According to DFT-LDA, TiNbN2 (P4/mmm) (+2.4% biaxial strain in the (110) plane, other dimensions held) has a DOS near E_F (about ±0.2 eV) of 0.491 states/eV per atom, an E_strain of 27.99 meV per atom and an average in-plane stress (σ_xx + σ_yy)/2 (tensile > 0) of 18.16 GPa.

At the DFT (PBEsol) level, Pd2Pt (Cmcm) (at 8 GPa) shows a DOS near E_F (about ±0.2 eV) of 1.793 states/eV per atom.

According to r2SCAN+rVV10, VReSTe3 (P3m1) (at 2 GPa) has a DOS near E_F (about ±0.2 eV) of 0.936 states/eV per atom.

At the PBE+rVV10L level, NiAl7 (Cmmm) (-3% uniaxial strain along [100], other dimensions held) shows a DOS near E_F (about ±0.2 eV) of 0.395 states/eV per atom.

According to revTPSS, Ag5AuSn2 (Amm2) has a DOS near E_F (about ±0.2 eV) of 0.263 states/eV per atom.

At the DFT-LDA level, delta-TiN shows a DOS near E_F (about ±0.2 eV) of 0.394 states/eV per atom, a Fermi-surface average of v_F of 7.426 10⁵ m/s, an arithmetic mean of the Voigt and Reuss shear moduli of 209.2 GPa, a VRH-averaged elastic modulus E of 515.1 GPa, a C11 of 684.5 GPa and a C12 of 136.5 GPa. As measured, it has a shear modulus of 210 GPa (polycrystal, 298 K), a Young's modulus of 440 GPa, a C11 of 625 GPa (cubic) and a C12 of 165 GPa (cubic).

At the DFT (PBE) level, GaIn2Sb2As (P3m1) shows a DOS near E_F (about ±0.2 eV) of 0.107 states/eV per atom.

At the DFT (PBEsol) level, SiC (P63/mmc) shows a DOS near E_F (about ±0.2 eV) of 0.117 states/eV per atom and a total energy with respect to the P63mc structure of 708.5 meV per atom.

According to DFT (PBEsol), L12 TiCo3 (at 8 GPa) has a DOS near E_F (about ±0.2 eV) of 1.240 states/eV per atom, a Fermi-surface average of v_F of 2.504 10⁵ m/s and a degree of spin polarisation around E_F of -18.28 %.

According to DFT (PBEsol), Ba2Hf2Se3Te3 (P-6m2) has a DOS near E_F (about ±0.2 eV) of 0.273 states/eV per atom.

At the DFT (PBEsol) level, Li2BC2 (I4/mmm) shows a DOS near E_F (about ±0.2 eV) of 0.260 states/eV per atom.

According to r2SCAN+D3(BJ)+SOC, Ag6InSn (Pmm2) has a DOS near E_F (about ±0.2 eV) of 0.294 states/eV per atom.

At the DFT-LDA level, L11 NiCu (R-3m) (remark: doubtful) shows a DOS near E_F (about ±0.2 eV) of 0.848 states/eV per atom and a max. atomic spin moment m_s of 0.000 μB.

At the AM05 level, rutile WO2 (P42/mnm) shows a DOS near E_F (about ±0.2 eV) of 0.283 states/eV per atom.

At the DFT (PBE) level, MnFeCoSn (F-43m) shows a DOS near E_F (about ±0.2 eV) of 0.789 states/eV per atom, a Fermi-surface average of v_F of 1.662 10⁵ m/s, a degree of spin polarisation around E_F of 70.65 % and a max. atomic spin moment m_s of 2.775 μB.

According to DFT-LDA, VSn2S3Se3 (P3m1) (-3% biaxial strain in the (0001) plane, other dimensions held) has a DOS near E_F (about ±0.2 eV) of 0.239 states/eV per atom, a degree of spin polarisation around E_F of 37.29 % and a max. atomic spin moment m_s of 1.187 μB.

According to rev-vdW-DF2, GeSiCSn (P3m1) has a DOS near E_F (about ±0.2 eV) of 0.180 states/eV per atom.

According to DFT (r2SCAN), W2Si3C5 (I-4m2) (remark: doubtful: the average over energy may be far from the value at the Fermi level itself, and can even change the other way) has a DOS near E_F (about ±0.2 eV) of 0.308 states/eV per atom.

According to DFT (PBE), an atomically thin sheet of MoSSe (on the lattice of GeSSe) (remark: doubtful) has a DOS near E_F (about ±0.2 eV) of 0.399 states/eV per atom.

At the PBE+D3(BJ) level, TaMoS4 (P-6m2) shows a DOS near E_F (about ±0.2 eV) of 0.386 states/eV per atom.

At the DFT (PBE) level, InAuO (Cmme) (-2.25% biaxial strain in the (001) plane, other dimensions held) shows a DOS near E_F (about ±0.2 eV) of 0.081 states/eV per atom, an E_strain of 7.785 meV per atom and an average in-plane stress (σ_xx + σ_yy)/2 (tensile > 0) of -2.427 GPa.

At the DFT (PBEsol) level, Sr2TiIrO6 (P4/mmm) shows a DOS near E_F (about ±0.2 eV) of 0.374 states/eV per atom.

According to DFT-LDA, MoReS3Te (P3m1) has a DOS near E_F (about ±0.2 eV) of 0.520 states/eV per atom and a max. atomic spin moment m_s of 0.002 μB.

At the r2SCAN+D3(BJ) level, BaSi2 (P6/mmm) (at 2 GPa) shows a DOS near E_F (about ±0.2 eV) of 0.541 states/eV per atom.